Calculated properties

Task: estimate the GFN1-xTB (tight binding) result for CuAu-ordered Ga₂AsP.
Answer: ΔE_mix vs. F4̄3m GaP and F4̄3m GaAs -20.50 meV/atom